formula  method  interfacial energy [J/m2]
RhSn/4H-SiC(0001)  r²SCAN  1.38